First-principles data

crystal & symmetry & system & theory & remark & result \\
\hline
Nb & Im-3m & H-O pair (interstitial H and interstitial O), 108-site supercell, 3.41 Å apart, sharing 1 host neighbour, H beside 4 Nb, O beside 6 Nb & r2SCAN meta-GGA & - & change in relaxation volume upon pair formation -0.2 Å³; maximum displacement d_max of the host atoms 0.41 angstrom; QTAIM atomic charge q(H) -0.67 e; shortest H-Nb interatomic distance 1.91 angstrom; QTAIM atomic charge q(O) -1.38 e; shortest O-Nb interatomic distance 2.05 angstrom \\
Ga-Zn-O in the amorphous phase (Ga:Zn at. ratio 1:5) & - & O atom (bonded to 1 Ga and 3 Zn; 3.65 Å from the defect) at interstitial H (charge +1; as a hydroxyl; nearest metals Zn at 2.4 Å, Zn at 2.6 Å, Zn at 3.1 Å, Ga at 3.1 Å and Zn at 3.1 Å) & r2SCAN meta-GGA & not checked against measurements; a learned potential made the glass; without the cell's charged background, about 0.2 eV higher per unit of positive charge; with the core hole its sign may differ & initial-state O 1s core-level shift (CLS) from the mean O binding energy in the defect-free film 0.53 eV; ΔEB(O 1s, initial state) with respect to the same site in the defect-free cell 0.05 eV \\
Ga-Zn-O in the amorphous phase (Ga:Zn at. ratio 1:1) & - & Zn atom (bonded to 4 O; 2.53 Å from the defect) at an O vacancy holding one H (charge -1; as H on metal; the missing O was bonded to 2 Ga and 1 Zn; nearest metals Ga at 1.8 Å, Ga at 1.8 Å, Zn at 2.4 Å, Zn at 3.0 Å and Zn at 3.3 Å) & r2SCAN meta-GGA & such values missed their lab check; a learned potential made the glass; metals trap two of the electrons & zinc-67 quadrupolar coupling C_Q -27.9 MHz; electric field gradient asymmetry parameter 0.60 \\
O/Mo(110) (2×1), 0.5 ML in threefold hollow sites & - & gain peak (mostly the up-and-down vibration of H bonded to three Mo) in the infrared difference spectrum (after less before, reacting groups only, field normal to the surface, 20 cm-1 line width) of the step N2H4 → NHNH2* + H* (N2H4 dissociates at a bond to H), slab model with a cell area of 1.1 nm² & r²SCAN+rVV10 & such values missed their lab check in r2SCAN+rVV10; the product may have lower forms & harmonic vibrational frequency 1485 cm^-1 \\
the gas-phase ligand exchange ZrF4 + SiCl4 → ZrClF3 + SiCl3F & - & - & r²SCAN-D4//ωB97X-D3(BJ) & not checked against measurements; part of the path wasn't followed, so the barrier may be higher & enthalpy of the singlet transition state relative to the separated reactants at 298 K 44.6 kJ mol⁻¹ \\
zinc-blende GaP & F-43m & P on Ga's site, net spin 0 μB at charge 0 and 1 μB at charge -1 & r2SCAN meta-GGA & - & ΔQ (0/-1) 2.09 amu^½ Å; maximum atomic displacement between charge states 0 and -1 0.22 angstrom \\
HfZrO4 & Pc & Si on Hf's site next to interstitial O, polar orthorhombic phase, Hf and Zr in alternate (001) planes, charge +1, spin 1/2, about C1 symmetry, nucleus: O with 2 Zr at 2.11 to 2.29 Å and 2 Hf at 2.16 to 2.27 Å, 3.51 Å from the atom with the most spin & PBEsol on HSE06 geometries & this charge is never the stable one & ¹⁷O isotropic hyperfine coupling constant -6.92 MHz; ¹⁷O anisotropic hfi parameter (A∥ − a)/2 -7.23 MHz; CQ(¹⁷O) -1.34 MHz; Voronoi spin population of the atom 0.044 electrons \\
cleavage of the Ge–Si bond by aqueous OH⁻ in the Ge(SiH3)(OH)2-SiH3 cluster model of SiGe & - & 4 additional explicit water molecules, 1 M etchant, associative mechanism & ωB97M-V/C-PCM//B3LYP-D4 & this method missed its lab check; the change with temperature is unreliable; ωB97M-V's barriers for Ge and SiGe are far above those from measured etch rates & lg(k/s⁻¹) per bond from Eyring theory at 80 °C and c(etchant) = 1 mol/L 1.9 \\
SrZrO3-based perovskite alloy with 1 Mg on the Zr sublattice and 2 La on the Sr sublattice per 8 formula units & - & most stable configuration found, fully relaxed, P1 symmetry, pseudocubic a ≤ b ≤ c, clamped single-domain values at 0 K & r²SCAN+rVV10 with PBEsol's Born charges and ε∞ & not checked against measurements; the cell is polar, so this may be a frozen ferroelectric's response & εr along a between E = −1 and +1 MV/cm 32.0; field-induced polarization along a at 1 MV/cm (stiffer sense) 2.74 μC cm⁻²; energy storage density at 1 MV/cm along the a axis, in the stiffer sense 1.36 J/cm³; dielectric polarisation induced along a by a 1 MV cm⁻¹ field in the higher-permittivity sense 2.74 μC cm⁻²; volumetric energy density on charging to 1 MV cm⁻¹ in the dielectrically softer sense along a 1.37 J/cm³ \\
HCHO* → CH2* + O* on Ir(111) already carrying 2.9 × 10¹⁴ PF3/cm² & - & periodic surface cell of 1.03 square nanometres & optB88-vdW//rev-vdW-DF2 & the same calculation in rev-vdW-DF2 missed its lab check on clean surfaces' barriers; any barrier to entering the layer is left out & TS energy vs. gas-phase reactant -0.07 eV \\
oxidative addition MoI4(g) + CH4(g) → MoH(CH3)I4(g) & - & - & ωB97X-D3(BJ) & - & ΔS of reaction at 1 bar and 298 K -135.2 J/(mol K); ΔZPE of reaction 2.2 kJ mol⁻¹ \\
Ge4S3Se & No. 2 & Li interstitial (Li_{i}), alloy with an ordered atomic arrangement & HSE06 hybrid DFT & - & d_min(Li–S), q = +1 2.32 angstrom \\
bare β-Si3N4(10-10) & - & surface N atom (bonded to 3 Si, and to Hf of the adsorbate; 0.3 Å above the adsorbate-free surface's top heavy atom) beside intact adsorbed Hf(NMe2)4, coverage 0.76 per nm² & HSE06 ΔSCF on r²SCAN+rVV10 geometries & its lab check passed, but had no case like this; at best metastable, as a reacted form is lower; a bond of the surface opens & N 1s core ionization energy (relative to the vacuum level of the surface with no adsorbate, calibrated using one experimental peak) 404.32 eV; nitrogen 1s core-electron binding energy shift (ΔCEBE) from the same level in the substrate 0.73 eV \\
the gas-phase ion-pair formation e⁻ + Hf(NMe2)3(SMe) → Hf(NMe2)2(SMe)⁺ + NMe2⁻ + e⁻ & - & - & ωB97M-V//ωB97X-D3(BJ) & not checked against measurements & 0 K thermochemical threshold energy 9.34 eV \\
copper & No. 225 & periodically ordered alloy containing 1 S_Cu per 16 Cu lattice sites, Cu15S cell with Im-3m symmetry, no net charge & GGA-PBEsol & - & average lattice constant a (per host unit cell) 3.584 angstrom \\
barium titanate & No. 99 & (1 1 0)-oriented surface, tetragonal perovskite structure, 16.8 Å slab, a cut that shares one atomic plane's atoms between the two sides, with O outermost on both sides, reconstructed in a cell of 6.96 × 6.96 Å at 107°, for the outermost O atom & r2SCAN meta-GGA & in r2SCAN the structure is unstable, or nearly so, even before it's strained; may depend on the slab's thickness & q_Bader -1.19 e; shortest O-Ti interatomic distance 1.76 angstrom \\